formula & symmetry & experiment & theory & result \\
\hline
ordered Sn0.5Ge0.5S & Pmc21, No. 26 & - & HSE06 & calculated least direct gap 0.92 eV \\
calcium manganese oxide (Ca2MnO4) & Cmce, No. 64 & - & r²SCAN+U & calculated least direct gap 1.60 eV \\
SrCaBrClF2 & P4mm & - & HSE06 & calculated least direct gap 6.69 eV \\
FeOBr & Pca21, No. 29 & - & r²SCAN+U & calculated least direct gap 1.82 eV \\
Cs2TlICl4 & P4/mmm, No. 123 & - & HSE06 & calculated least direct gap 2.69 eV \\
BeTi2O2(AsO4)2 & Fdd2, No. 43 & - & r2SCAN & calculated least direct gap 3.66 eV \\
Ga2Se2S & Imm2, No. 44 & - & HSE06 & calculated least direct gap 2.49 eV \\
ReSiO4 & I41md & - & HSE06 & calculated least direct gap 1.86 eV \\
lithium zinc aluminum sulfide (LiZn2AlS4) & Pmn21, No. 31 & - & r2SCAN & calculated least direct gap 3.57 eV \\
NaLu2HF6 & P1, No. 1 & - & HSE06 & calculated least direct gap 6.49 eV; density 6.68 g/cm³; energy above competing phases 31 meV/atom \\
MnGeF6 & R-3, No. 148 & - & r²SCAN+U & calculated least direct gap 4.07 eV \\
BaCaThO4 & Cmc21 & - & HSE06 & calculated least direct gap 4.66 eV \\
Li2Ga2O(BO3)2 & C2/c, No. 15 & - & HSE06 & calculated least direct gap 5.95 eV; density 3.04 g/cm³; energy above competing phases 11 meV/atom \\
P4O8 & C2/c, No. 15 & - & r²SCAN+D4 & calculated least direct gap 4.68 eV \\
Cs2PdI4 & P4/mmm & - & HSE06 & calculated least direct gap 2.27 eV \\
K2Mg(CO3)2 & R-3m, No. 166 & density = 2.671 g/cm³ (single crystal) & PBE0 & calculated least direct gap 7.02 eV; density 2.74 g/cm³; energy above competing phases -5 meV/atom \\